Computed values

With r2SCAN, we obtain for interstitial O (O$_{\mathrm{i}}$) in Ti$_2$AlN [P6$_3$/mmc] (most stable site, O next to 3 Al and 2 Ti) a lowest of the three local vibrational mode energies of O (host atoms fixed) of 48 meV, an energy quantum of the second-highest of the three localised oxygen vibrations with the host held fixed of 58 meV and a highest O vibrational frequency ħω in the rigid-lattice approximation of 58 meV.